First-principles data

MoCl₄ on the Mo/Si-terminated (110) surface of tetragonal MoSi₂ / detailed balance with unit sticking on RPBE//rev-vdW-DF2 (remark: the same calculation in rev-vdW-DF2 missed its lab check on binding energies) / log10 of the desorption rate constant in s⁻¹ (200 °C): -13.4 / log10 of the desorption rate constant in s⁻¹ (300 °C): -7.8 / log10 of the desorption rate constant in s⁻¹ (400 °C): -4.0
interstitial H near the interface of HfO2 on In-terminated InAs(001), 0.8 Å into the amorphous HfO2 from interface 1, the upper cation-terminated (001) face of InAs against HfO2, bonded to 1 O at charge +1, bonded to 1 Hf + 1 In at charge -1, Fermi level at the VBM of InAs, against H2 molecules / HISS (remark: one site in one model; not checked against measurements) / formation energy (charge +1): -1.31 eV / formation energy (charge -1): 1.60 eV